DFT (LDA) gives stannite-type CuMn2InSe4 [I-42m, tetragonal] (remark: doubtful: it includes the strain energy of another functional's geometry) a formation enthalpy of -0.32 eV atom⁻¹.
SevenNet-0 (machine-learned potential) gives Sc3MoCo4 [P4/mmm, tetragonal] a formation enthalpy of -0.29 eV atom⁻¹.
DFT (PBEsol) gives Y4Te3S4 [C2/m] a formation enthalpy of -1.76 eV atom⁻¹.
PBE+U predicts that LaV4Cu3O12 [C2/m] has a formation enthalpy of -2.20 eV atom⁻¹.
LAK predicts that Hf4SnS3Se7 [P3m1, trigonal] (remark: doubtful: it includes the strain energy of another functional's geometry) has a formation enthalpy of -1.33 eV atom⁻¹.
r2SCAN+SOC predicts that Ti2TaAl [P4/mmm, tetragonal] (remark: doubtful: it includes the strain energy of another functional's geometry) has a formation enthalpy of -0.23 eV atom⁻¹.
DFT (r2SCAN) predicts that Zr8C4N [P-4m2, tetragonal] has a formation enthalpy of -0.98 eV atom⁻¹.
PET-OMAD-S (machine-learned potential) predicts that Sc3Ga2Al3As8 [Cmm2, orthorhombic] has a formation enthalpy of -0.51 eV atom⁻¹.
r2SCAN+rVV10 gives CaZn3O4 [P1] (P1 order with 42% unlike pairs) (remark: doubtful: it includes the strain energy of another functional's geometry) a formation enthalpy of -1.98 eV atom⁻¹.
DFT (r2SCAN) gives CdZrO3 [R-3c, rhombohedral] a formation enthalpy of -2.74 eV atom⁻¹.
MACE-MPA-0 (machine-learned potential) predicts that Sr3Y4O9 [R3, rhombohedral] has a formation enthalpy of -3.35 eV atom⁻¹.
vdW-DF-cx gives CaPbZn2O2S2 [P3m1, trigonal] a formation enthalpy of -1.57 eV atom⁻¹.
hybrid DFT (HSE06) gives NbW4Mo5 [P4/mmm, tetragonal] (remark: doubtful: it includes the strain energy of another functional's geometry) a formation enthalpy of -0.06 eV atom⁻¹.
PET-MAD-S 1.6 (machine-learned potential) gives ordered La3In0.5Ga0.5 [P-6m2, hexagonal] a formation enthalpy of -0.36 eV atom⁻¹.
DFT (PBEsol) gives SrBiFeTiO6 [R3, rhombohedral] (remark: not the ground state) a formation enthalpy of -2.22 eV atom⁻¹.
DFT (PBEsol) predicts that Ba2PtNiS6 [Fm-3m] has a formation enthalpy of -0.85 eV atom⁻¹.